Simulation summary

bare W(110), tetrakis(dimethylamido)hafnium adsorbed on a full inhibitor layer of butylphosphonic acid (bound by BuPO3H2 → PC4H10O3* + ½ H2; 5.4 per nm²), 1.48 nm² cell by transition-state theory on r2SCAN+rVV10 (remark: not checked against measurements; with estimated vibrations) => log10 of the molecular desorption rate constant in s⁻¹ at 150 °C 12.2
aqueous conversion of [PbCl3]⁻ (trigonal pyramidal, singlet) to [PbCl3(H2O)]⁻ (seesaw, singlet), atom balance closed with H2O(liq) by PBE0-D3(BJ)/SMD//B3LYP-D4 with no outer waters (remark: not checked against measurements) => standard Gibbs free energy change at 25 °C 27.2 kJ mol⁻¹
an antiparallel bilayer of H-WTe2 on H-MoTe2 sliding from AbA BaB to AbA CbC stacking, sites lettered from the bottom, anions in capitals, strained to a common lattice by rev-vdW-DF2 (remark: not checked against measurements; sensitive to the choice of valence shells) => layer-layer binding energy in the AbA BaB registry 23.97 meV/Å^2, sliding barrier Eb from the AbA BaB state 49.29 meV per unit cell, sliding energy barrier per unit area from AbA BaB stacking 4.576 meV/Å^2, activation energy for interlayer sliding from AbA CbC stacking 2.54 meV per unit cell, ideal interlayer shear strength for sliding from AbA BaB stacking 835 MPa
electron-induced loss of a singly charged chlorine cation from gas-phase CF2Cl2 leaving neutral CF2Cl and 2 free electrons by B2GP-PLYP-D3(BJ)//ωB97X-D3(BJ) (remark: this method's mean absolute error is over its lab check's limit) => Eth (thermochemical, 0 K) 16.21 eV